{"formula": "scotlandite (PbSO₃)", "case": "(010) facet, thickness t = 10.6 Å", "xc": "DFT (LDA)", "remark": "doubtful: it includes the strain energy of another functional's geometry", "surface energy [J/m2]": 0.46}